Within PBEsol, LiMg<sub>2</sub>Ag (#225) is found to have a calculated band gap E<sub>g</sub> of 0.00 eV. Sr<sub>2</sub>GaTaO<sub>6</sub> (#87) was studied in HSE06@PBE, where its calculated band gap E<sub>g</sub> equals 6.02 eV. YBO<sub>3</sub> (#221) was studied in HSE06@PBE, where its calculated band gap E<sub>g</sub> equals 4.81 eV. Within GW (G0W0 from PBE), Al2PAs (R3m) (-1.2% biaxial strain in the (11-20) plane) is found to have a calculated band gap E<sub>g</sub> of 1.93 eV. In the lab, Al0.5In0.5N (alloy, wurtzite, P63mc) shows an optical gap of 2.56 eV (film, sputtered on sapphire, degenerate n-type 10^20-10^21 cm-3, Burstein-Moss shifted). InAlN<sub>2</sub> (#26) was studied in HSE06@PBE, where its calculated band gap E<sub>g</sub> equals 2.34 eV. Within GW (G0W0 from PBE), SnGeO<sub>4</sub> (#119) ([001] axis strained by +2.4%, remaining dimensions unchanged) is found to have a calculated band gap E<sub>g</sub> of 2.16 eV. Experiment gives (In0.25Ga0.75)2O3 (alloy) a band gap of 4.55 eV (film). Within HSE06@PBE, InGa3O6 (Cm) is found to have a calculated band gap E<sub>g</sub> of 3.21 eV. HfTi<sub>3</sub> (#187) (fixed HfZr<sub>3</sub> cell) was studied in PBE, where its calculated band gap E<sub>g</sub> equals 0.00 eV. Within TPSS, MgPtAgGa (F-43m) (at 4 GPa) is found to have a calculated band gap E<sub>g</sub> of 0.00 eV. Within HSE03, GaAl<sub>2</sub>P<sub>2</sub>As (#156) is found to have a calculated band gap E<sub>g</sub> of 1.99 eV. Within PBE, WCrN (P4/nmm) is found to have a calculated band gap E<sub>g</sub> of 0.00 eV. Within PBE+D3(BJ), BiSbSeTe2 (Cm) is found to have a calculated band gap E<sub>g</sub> of 0.00 eV. ScAl<sub>3</sub>O<sub>6</sub> (#164) was studied in GW (G0W0 from PBE), where its calculated band gap E<sub>g</sub> equals 6.49 eV. Experimentally, unstrained InP (sphalerite, F-43m) has a band gap of 1.35 eV (at Γ). Within HSE06@PBE, cubic InP (#216) (+2% biaxial strain parallel to (001), zero out-of-plane strain) is found to have a calculated band gap E<sub>g</sub> of 0.76 eV. ScAlP<sub>2</sub> (#156) was studied in GW (G0W0 from PBE), where its calculated band gap E<sub>g</sub> equals 2.57 eV. Within r2SCAN, W<sub>2</sub>Mo<sub>2</sub>GeSi<sub>7</sub> (#99) (-2.4% biaxial strain parallel to (001)) is found to have a calculated band gap E<sub>g</sub> of 0.00 eV.